Simulation summary

HgIn4Sb4Te [R3m] | r²SCAN | computed E_gap 0.00 eV
A15 V₃Al, +1% biaxial strain in the (001) plane | r²SCAN (remark: doubtful) | elastic strain energy -1.752 meV/atom
Ba1 Ca1 O8 Sc4 [F4̄3m, No. 216] | rigid-ion Morse (force field) | bulk modulus B_0 130 GPa
Pb2 Se1 Te3 Zn2 [P4̄m2, No. 115], at 1.5 GPa | HSE06 | computed lowest direct bandgap 1.344 eV | median energy of optical transitions 3.941 eV
Sb2 Se2 Te1 [R3̄m, No. 166], +1% uniaxial strain along [0001] | rVV10 | elastic strain energy 0.316 meV/atom | tension-positive uniaxial stress 0.338 GPa
Co2 Pd1 Sn4 [C2/m, No. 12], +1.6% biaxial strain in the (100) plane | HSE06 | electronic DOS in a window of about ±0.2 eV centered on the Fermi energy 0.377 states/eV per atom
beta-dimolybdenum nitride, +3.6% shear strain between [110] and [001] | LDA (VWN) | computed E_gap 0.00 eV [lab value: unstrained Mo2N (phase not stated): band gap 0 eV (a metal, no gap)]
Nb1 Rb1 S3 [Amm2, No. 38] | PET-OMAD-S (machine-learned potential) | V/N 23.5 Å^3/atom
Cu1 Ta1 [Cmcm, No. 63] | r²SCAN | computed E_gap 0.00 eV
RhPd3Cu4 [I4/mmm] | r²SCAN | lowest zone-center optical phonon frequency (negative if imaginary) 82.63 1/cm
Au1 In2 Ti3 [P4/mmm, No. 123] | r²SCAN | electronic DOS in a window of about ±0.2 eV centered on the Fermi energy 0.857 states/eV per atom
Cd2 In1 Li1 Te4 [I4̄2m, No. 121] | PET-OMAD-S (machine-learned potential) (remark: without LO-TO splitting) | highest Γ-point phonon frequency 323 1/cm